Simulation summary

According to r2SCAN+D3(BJ), Y5LaCl6 [Cm] (remark: doubtful: the reference from which the result counts may be unsound) has an energy of mixing from YCl and LaCl in the R-3m structure of -4.203 meV/atom.